Simulation summary

Q: What does PBEsol give for orthorhombic Cl5 Hf2 Si1 Sr2 in No. 71 (ε_biax = +0.5% in the (010) plane)?
A: The largest Si–ligand distance in the first coordination shell is 2.539 Å and the out-of-plane strain normal to (010) is -0.336 %.

Q: What does PBE give for FeB-type HfSi in Pnma (-3% biaxial strain in the (001) plane)?
A: The largest Si–ligand distance in the first coordination shell is 2.874 Å and the out-of-plane strain normal to (001) is 1.680 %.

Q: What does PBEsol give for C54-TiSi2?
A: The largest Si–ligand distance in the first coordination shell is 2.767 Å.

Task: estimate the PBEsol result for monoclinic Ge1 O4 Si1 in No. 4 (pressure: 3 GPa).
Answer: largest Si–ligand distance in the first coordination shell 1.632 Å and (V − V0)/V0 -13.09 %

Q: What does PBEsol give for orthorhombic O3 Si1 Zn1 in No. 72?
A: The largest Si–ligand distance in the first coordination shell is 1.633 Å.

Task: estimate the PBE result for monoclinic Fe1 Ni1 Si2 in No. 4 (+1% strain applied along the [100] axis).
Answer: largest Si–ligand distance in the first coordination shell 2.825 Å and average lateral strain -0.282 %

Task: estimate the PBEsol result for monoclinic O2 Si1 in No. 15 (+1.6% strain applied along the [001] axis).
Answer: largest Si–ligand distance in the first coordination shell 1.622 Å

Task: estimate the PBE result for FeB-type TiSi in No. 62.
Answer: largest Si–ligand distance in the first coordination shell 2.768 Å

Q: What does PBEsol give for Ge5Si in Imm2?
A: The largest Si–ligand distance in the first coordination shell is 2.419 Å.

Task: estimate the LDA result for orthorhombic Ge3 Si5 in No. 38 (-1.6% strain applied along the [010] axis).
Answer: largest Si–ligand distance in the first coordination shell 2.379 Å and average lateral strain 0.334 %

Task: estimate the r2SCAN result for monoclinic O4 Si1 Sn1 in No. 9 (-1.2% strain applied along the [010] axis).
Answer: largest Si–ligand distance in the first coordination shell 1.639 Å and average lateral strain 0.092 %

Q: What does r2SCAN give for orthorhombic Ge1 O8 Si3 in No. 42 (pressure: 12 GPa)?
A: The largest Si–ligand distance in the first coordination shell is 1.585 Å and the (V − V0)/V0 is -8.383 %.